DFT results

| compound | case | method | remark | infrared band strength per cell, summed over the two in-plane axes [km/mol] |
|---|---|---|---|---|
| OH-terminated α-cristobalite SiO2(101) with 4.9 single Si-OH groups per nm² | band of the torsion of OH bonded to Hf (one mode per cell) at the reacting site after the step O-Hf(OMe)3* + H2O → O-Hf(OH)(OMe)2* + MeOH (earlier: Hf(OMe)4 monomer binds at O-H and loses OMe as MeOH), 1.6 nm² cell | DFT-PBEsol | not checked against measurements; the product may have lower forms; less sure, as it couples to atoms that were held; rough, from few k-points | 31 |